{"compound": "orthorhombic PbBrCl", "space_group": "Cmmm", "method": "r2SCAN meta-GGA", "remark": "without LO-TO splitting", "maximum zone-center phonon frequency (no LO-TO splitting) [1/cm]": 220}
{"compound": "tetragonal IrCoNi2Al4", "space_group": "I4mm", "method": "DFT (PBEsol)", "remark": "without LO-TO splitting", "maximum zone-center phonon frequency (no LO-TO splitting) [1/cm]": 379}